Calculated properties

PBE+D3(BJ) run on cubic ordered CdTe0.75Se0.25 (space group P-43m) (remark: doubtful: it includes the strain energy of another functional's geometry) finished: energy of mixing from CdTe and CdSe in the F-43m structure = 9.081 meV/atom
PBE run on tetragonal ordered CdTe0.5Se0.5 (space group P-4m2) finished: energy of mixing from CdTe and CdSe in the F-43m structure = 13.60 meV/atom